With PBEsol, we obtain for AuBa2S4Sb (Pmmm, no. 47) (1 GPa) a lattice parameter along the a axis of 4.141 Å, a cell length b of 5.436 Å, a lattice parameter c of 9.584 Å, a density of 5.554 g cm⁻³, an average nearest-neighbor distance ⟨dNN⟩ of 2.738 Å and a smallest first-neighbour distance of barium of 2.853 Å.
With LDA, we obtain for Co2PtNi (Cmmm) (remark: doubtful: it includes the strain energy of another functional's geometry) a formation energy from the elements of 0.07 eV atom⁻¹.
With PBE, we obtain for Co2GeNi2Si (P-6m2, no. 187) (2 GPa) an average DOS within approximately ±0.2 eV of the Fermi level of 0.733 states/eV per atom.
With LDA, we obtain for Al2AsP (P3m1, no. 156) a calculated Eg^dir of 1.829 eV.
Calculations on GeSi3O8 (P-4) (+2% uniaxial strain along [100]) with PBEsol yield a mean atomic volume of 15.6 A^3/atom.
Calculations on InN3Y2 (I4/mmm, no. 139) with PET-OMat-S (machine-learned potential) yield an elastic stiffness constant C44 of 101.7 GPa.
Calculations on Pt2Mo-type VNi2 (Immm) with PBEsol yield a longest Ni–X distance (X = first-shell neighbor) of 2.518 Å.
With SevenNet-0 (machine-learned potential), we obtain for IrAg3N (Pm-3m) an isotropic shear modulus μ (Hill approximation) of 23.46 GPa, a modulus of elasticity (Hill average) of 66.52 GPa, an elastic stiffness constant C11 of 194.1 GPa, an elastic stiffness constant C12 of 105.4 GPa, an elastic stiffness constant C44 of 14.87 GPa and a νH of 0.418.
Calculations on Hg4SSe2Te (P3m1, no. 156) with Stillinger-Weber (force field) yield an elastic stiffness constant C44 of 16.55 GPa, a νH of 0.348, a longitudinal sound velocity vl (polycrystalline) of 3.014 km/s, a polycrystalline shear wave velocity of 1.456 km/s and a Debye characteristic temperature from elastic data of 159.4 K.
Calculations on C2NbTa (R-3m, no. 166) (under biaxial strain of +1.2% in the (0001) plane) with PBE yield a lattice parameter along the a axis of 3.206 Å, a lattice parameter c of 15.40 Å, a density of 10.82 g cm⁻³, an average nearest-neighbor distance ⟨dNN⟩ of 2.247 Å, a smallest first-neighbour distance of tantalum of 2.242 Å and a longest Ta–X distance (X = first-shell neighbor) of 2.242 Å.
Calculations on AgCuBr2 (P3m1) (+1.5% biaxial strain in the (0001) plane, other dimensions held) with GFN1-xTB (tight binding) (remark: doubtful) yield a hole conductivity effective mass (directional harmonic mean) of 3.219 mₑ.
Calculations on Mn5Pt2Re (Amm2, no. 38) with PBEsol yield a longest Pt–X distance (X = first-shell neighbor) of 2.693 Å.